First-principles data

Q: What does TASK give for a neutral As vacancy (site 3 of 4) in In4Al3As4Sb3 (space group Imm2) (28-atom cell) (remark: doubtful)?
A: The net spin moment of the cell is 0.333 μB and the largest spin moment on one atom is 0.043 μB.

Q: What does HSE06+D3(BJ) give for a P dopant on a Se site (site 4 of 4) in ZrSnSe₄ (space group Cmc2₁) (sublattice concentration 1/24)?
A: The calculated widest gap near the Fermi level is 0.763 eV and the calculated gap between filled and empty levels is 0.000 eV.

Q: What does r2SCAN-L give for Ga₂S₂Te (space group R3̄m) (remark: doubtful: it includes the strain energy of another functional's geometry)?
A: The formation energy is -0.4 eV/atom.

Task: estimate the r²SCAN result for a (010)-oriented La₃In₂ surface (space group Immm) (thickness t = 11.1 Å).
Answer: surface energy 1.0 J/m2

Task: estimate the r²SCAN result for a (112̄0)-oriented CsSrBiBr₆ surface (space group P312) (thickness t = 15.3 Å).
Answer: ionization potential 6.9 eV

Task: estimate the r2SCAN+D3(BJ) result for a nanosheet of As₃Se₄ (space group R3̄m) (2 ML) (remark: doubtful).
Answer: cleavage energy 0.3 J/m2

Task: estimate the HSE result for a (100)-oriented CeOsSi₃ surface (space group I4mm) (thickness t = 6.2 Å).
Answer: density of states within about 0.2 eV of the Fermi level 0.580 states/eV per atom

Task: estimate the HSE result for Hf2CSn (space group R-3m).
Answer: density of states within about 0.4 eV of the Fermi level 0.377 states/eV per atom

Task: estimate the GGA-PBEsol result for a Cu dopant on a Ge site in Ni₂GeO₄ (space group Fd3̄m) (sublattice concentration 1/8).
Answer: net spin moment of the cell 29 μB and largest spin moment on one atom 1.552 μB

Task: estimate the r2SCAN-L result for an Au dopant on a Cu site in MgYCu₄ (space group F4̄3m) (sublattice concentration 1/16) (remark: doubtful: it includes the strain energy of another functional's geometry).
Answer: substitution energy -0.5 eV

Task: estimate the r2SCAN+D3(BJ)-ATM result for the (010) surface of Nb11Mo (space group Cmmm) (13.8 Å film).
Answer: surface energy 2.5 J/m2

Q: What does r²SCAN give for a (110) slab of Ti₂WRh (thickness ≈ 9 Å, Cr substituted for the outermost Ti)?
A: The calculated band gap is 0.0 eV.

Task: estimate the r²SCAN result for SrCaAg₄Ge₂S₈ (space group P222).
Answer: formation energy -0.9 eV/atom

Task: estimate the r²SCAN result for a (001)-oriented YAu₂ surface (space group I4/mmm) (thickness t = 13.4 Å).
Answer: surface energy 1.3 J/m2

Task: estimate the r²SCAN result for Sr₂Y₂Au₂SeS₅ (space group Pm).
Answer: energy of mixing from SrYAuSe3 and SrYAuS3 in the P21/m structure 17.93 meV/atom

Task: estimate the HISS result for neutral Li at an interstitial site in Zr₂VS₄Te₂ (space group Cm) (27-atom host supercell).
Answer: net spin moment of the cell 6.016 μB and largest spin moment on one atom 1.884 μB

Task: estimate the r²SCAN result for the (110) surface of Ta4Ir5Zn (space group P4/mmm) (8.1 Å film).
Answer: mean distance to the nearest neighbour 2.602 Å, distance between the film's outermost nuclei 6.773 Å and shortest distance between two atoms 2.532 Å

Task: estimate the GGA-PBEsol result for a Pt dopant on an Ir site in IrNiCu₂Al₄ (space group Cmm2) (sublattice concentration 1/4).
Answer: substitution energy 0.1 eV

Q: What does HSE give for Ni₇AgAu₄In₄ (space group P4̄3m)?
A: The density of states within about 0.4 eV of the Fermi level is 0.377 states/eV per atom.

Task: estimate the HSE result for a (001)-oriented VMo₁₁ surface (space group Immm) (thickness t = 13.2 Å).
Answer: density of states within about 0.2 eV of the Fermi level 0.509 states/eV per atom

Task: estimate the r²SCAN result for a (010)-oriented YbPd₂Si surface (space group Pnma) (thickness t = 6.9 Å).
Answer: work function 3.9 eV

Q: What does rev-vdW-DF2 give for a nanosheet of GeP (space group P3̄m1) (4 ML)?
A: The work function is 4.8 eV.

Q: What does DD-r2SCANH give for Cd₆SSe₂Te₃ (space group P4̄m2)?
A: The calculated widest gap near the Fermi level is 1.604 eV and the calculated gap between filled and empty levels is 1.604 eV.

Q: What does rev-vdW-DF2 give for NbSn₂PtTe₇Se (space group Pm)?
A: The volume is 29 Å³/atom.

Task: estimate the r2SCAN+SOC result for a neutral C vacancy (next to 1 Hf, 4 Nb and 1 Ta) in HfTaNbC₃ (space group P4mm) (48-atom host supercell).
Answer: density of states within about 0.4 eV of the Fermi level 0.285 states/eV per atom

Q: What does r²SCAN give for a neutral N interstitial in Hf4NbN4 (space group I4/m) (36-atom cell)?
A: The density of states within about 0.4 eV of the Fermi level is 0.291 states/eV per atom.

Q: What does r2SCAN+rVV10 give for a (100)-oriented RuCrO₄ surface (space group Cmmm) (thickness t = 12.6 Å) (remark: doubtful)?
A: The surface energy is 1.8 J/m2.

Task: estimate the DFT-LDA result for a neutral K vacancy (14-fold site) in K₃Cu₃As₂ (space group R3̄m) (32-atom cell, μi = μi(pure element)) (remark: doubtful: it includes the strain energy of another functional's geometry).
Answer: formation energy 1.9 eV

Task: estimate the DD-r2SCANH result for an Y dopant on a Sc site in ScBiO₄ (space group Cmmm) (sublattice concentration 1/4) (remark: doubtful).
Answer: calculated widest gap near the Fermi level 2.195 eV

Q: What does HSE give for SrCa4S5 (space group C2/m)?
A: The calculated band gap is 3.4 eV.

Task: estimate the optB88-vdW result for a nanosheet of LaTe₂S (space group Cmcm) (2 ML).
Answer: density of states within about 0.2 eV of the Fermi level 0.186 states/eV per atom

Q: What does HSE give for Tl₅F₃Br₂ (space group C2/m)?
A: The electron effective mass is 0.48 m_e.